GdCoSi3 in I4mm
functional: r2SCAN meta-GGA
interband contribution to ε2 at 0.5 eV: 40
interband contribution to ε2 at 0.75 eV: 34
interband contribution to ε2 at 1 eV: 24
interband contribution to ε2 at 1.25 eV: 28
interband contribution to ε2 at 1.5 eV: 37
interband contribution to ε2 at 2 eV: 23

Ca3(BH4)3(BO3) in Cmc2_1
functional: r2SCAN meta-GGA
electron effective mass along the c axis: 0.71 m_e
electron effective mass along [100]: 0.95 m_e
me* along b: 1.5 m_e

MnPd4PtP in P4/mmm
functional: r2SCAN meta-GGA
CIE 1976 lightness: 81
redness (a*): -1
CIE b*: 5
chroma C*: 5

K2NaAg2Cl7 in I4/mmm
functional: r²SCAN+rVV10
formation energy from the elements: -1.39 eV/atom

WNiIr in Imm2
functional: r2SCAN meta-GGA
partial DOS of W 5d states at EF per eV and W atom: 0.60
partial DOS of Ni 3d states at EF per eV and Ni atom: 0.68
partial DOS of Ir 5d states at EF per eV and Ir atom: 0.39

Cu2HgSiTeS3 in Cm
functional: r²SCAN + spin-orbit coupling
valence-band spin splitting Δv: 4 meV
conduction-band spin splitting Δc: 15 meV
k-linear conduction-band spin-splitting coefficient: 0.69 eV Å

PbMgSn2Br8 in P2/m
functional: r²SCAN+rVV10
mean Bader atomic volume of lead: 25.5 Å³
mean Bader atomic volume of magnesium: 6.1 Å³
mean Bader atomic volume of tin: 23.5 Å³
mean Bader atomic volume of bromine: 38.6 Å³

Ba2AgAu3Ge4 in P-4m2
functional: r2SCAN meta-GGA
elastic modulus c11: 114 GPa
elastic modulus c12: 42.2 GPa
elastic modulus c13: 58.5 GPa
elastic modulus c33: 107 GPa
elastic modulus c44: 39.5 GPa
elastic modulus c66: 26.6 GPa

Ca2ZrTiN4 in P2/m
functional: r²SCAN + spin-orbit coupling
valence-band spin splitting Δv: 0.00 meV
k-linear spin-splitting coefficient of the valence band: 0.00 eV Å
conduction-band spin splitting Δc: 0.00 meV
k-linear conduction-band spin-splitting coefficient: 0.00 eV Å

Fe4Ir2InSi in P-4m2
functional: r2SCAN meta-GGA
site-projected magnetic moment of Ir: 0.38 μ_B
site-projected magnetic moment of In: -0.04 μ_B
site-projected magnetic moment of Si: -0.05 μ_B

C8H5NO8U in C2/c
functional: r²SCAN+rVV10
mean Bader atomic volume of nitrogen: 14.2 Å³
mean Bader atomic volume of hydrogen: 4.5 Å³
mean Bader atomic volume of uranium: 14.7 Å³
mean Bader atomic volume of carbon: 8.3 Å³
mean Bader atomic volume of oxygen: 15.7 Å³

Sr3MoO6 in P2_1/c
functional: r²SCAN shifted to the HSE06 gap
RI at 589 nm (vibration direction 58° from a): 2.14
refractive index n for 589 nm light polarised at 23° to the c axis: 2.16
nb(589 nm): 2.17

hcp Rh in P63/mmc
functional: r2SCAN meta-GGA
unscreened free-carrier plasma energy ħω_p: 8.50 eV
lowest principal unscreened plasma frequency: 8.02 eV
first (lowest) plasmon energy: 9.27 eV
−ε1/ε2 at 633 nm: 0.77
solar absorptance αs (opaque): 20 %
visible light transmission (VLT) through a 10 nm film: 10 %
measured: Rh (Fm-3m): plasma energy 4.16 eV (from infrared Drude fit, optical)

CsPbIBr2 in P4/mbm
functional: r²SCAN+rVV10 shifted to the HSE06 gap
refractive index extrapolated to infinite wavelength: 2.14
ε∞: 4.59
n(589 nm): 2.38
long-wavelength Δn: 0.238
birefringence Δn at 589 nm: 0.529
optical absorption edge at 1 μm⁻¹ (direct transitions only): 2.21 eV

Li3Bi2PuSe6 in C2/m
functional: r²SCAN shifted to the HSE06 gap
theoretical absorption onset relative to the band gap: 0.79 eV
optical absorption edge at 10 μm⁻¹ (direct transitions only): 3.46 eV
linear absorption coefficient (direct transitions, 589 nm): 0.00 per μm
photovoltaic efficiency limit of a 0.5 μm film from direct optical transitions: 7.8 %

Sr4Ca3Pt2 in C2/m
functional: r2SCAN meta-GGA
mean net atomic charge of Sr from Bader analysis: 0.86 e
mean net atomic charge of Ca from Bader analysis: 0.56 e
mean net atomic charge of Pt from Bader analysis: -2.58 e

Li5PuO5 in C2/m
functional: r2SCAN meta-GGA
separation of the two highest valence bands in the VBM spin channel: 0.08 eV

Ca4MgPd3 in I4/mcm
functional: r2SCAN meta-GGA
unscreened free-carrier plasma energy ħω_p: 2.95 eV
first (lowest) plasmon energy: 7.38 eV
−ε1/ε2 at 633 nm: 0.86
solar absorptance αs (opaque): 36 %
visible light transmission (VLT) through a 10 nm film: 45 %
hyperbolic window width: 0.00 eV

PbYF5 in C2/c
functional: r²SCAN shifted to the HSE06 gap
RI at 589 nm (vibration direction 39° from a): 1.71
nb(589 nm): 1.72
refractive index n for 589 nm light polarised at 42° to the c axis: 1.72

Sc2OCl2 in C2/m
functional: r²SCAN+rVV10
electron effective mass m* (in-plane): 5.0 m_e
conduction-band density-of-states effective mass: 4.7 m_e
CB effective density of states at 300 K: 2.6e+20 cm^-3
energy difference from the first conduction band to the next with the same spin: 0.03 eV
absolute energy difference between the majority- and minority-spin conduction band edges: 0.09 eV
mh: 2.9 m_e

SnBr2 in Pnma
functional: r²SCAN+rVV10
modulus of rigidity (G): 7.9 GPa
tensile modulus: 20.3 GPa
Poisson's ratio: 0.29
volumetric mass density: 4.95 g cm⁻³
incompressibility K: 15.8 GPa
universal anisotropic index: 1.5
measured: density 4.923 g/cm³

AuIrS2 in R-3m
functional: r2SCAN meta-GGA
formation energy from the elements: -0.44 eV/atom

La6Bi2AsSe3 in C2/m
functional: r²SCAN+rVV10
density of states at the Fermi energy: 0.41 per eV per atom

CoPd2S4 in Imma
functional: r2SCAN meta-GGA
number of 3d electrons per cobalt atom in filled states: 7.7
band center ε_3d − EF of occupied Co states: -2.01 eV
number of 4d electrons per palladium atom in filled states: 8.8
band center ε_4d − EF of occupied Pd states: -3.54 eV
number of 3p electrons per sulfur atom in filled states: 4.4
band center ε_3p − EF of occupied S states: -4.23 eV

GeSbTe3 in R-3
functional: r²SCAN+rVV10
conduction-band density-of-states effective mass: 0.12 m_e
CB effective density of states at 300 K: 1.1e+18 cm^-3
energy offset of the second conduction band from the first: 0.81 eV
mh: 0.45 m_e
density of states effective mass of holes: 1.8 m_e
NV (300 K): 6.3e+19 cm^-3

Li2PbSnBr6 in R3
functional: r²SCAN+rVV10
number of 6s electrons per lead atom in filled states: 2.0
barycentre of the filled part of the Pb 6s band referenced to the valence band edge Ev: -6.76 eV
number of 6p electrons per lead atom in filled states: 1.4
number of 5s electrons per tin atom in filled states: 1.9
barycentre of the filled part of the Sn 5s band referenced to the valence band edge Ev: -4.68 eV
number of 5p electrons per tin atom in filled states: 1.4

LaBi3Ni4O12 in P1
functional: r²SCAN+U
mean Bader atomic volume of lanthanum: 17.4 Å³
mean Bader atomic volume of bismuth: 14.5 Å³
mean Bader atomic volume of nickel: 8.7 Å³
mean Bader atomic volume of oxygen: 11.7 Å³

BiScTeO6 in P-31c
functional: r²SCAN + spin-orbit coupling
valence-band spin splitting Δv: 0.00 meV
k-linear spin-splitting coefficient of the valence band: 0.00 eV Å
conduction-band spin splitting Δc: 0.00 meV
k-linear conduction-band spin-splitting coefficient: 0.00 eV Å

KSrAsO4·8H2O in I4_1md
functional: HSE06 hybrid DFT
theoretical energy gap: 6.34 eV

Rb2ErPuTe4 in P2/m
functional: r²SCAN+rVV10
volume: 37.3 A^3/atom

BaAgAmS3 in C2/m
functional: r²SCAN+rVV10
formation energy from the elements: -1.72 eV/atom

Zr3MnIr2 in P4/mmm
functional: r2SCAN meta-GGA
volume: 18.1 A^3/atom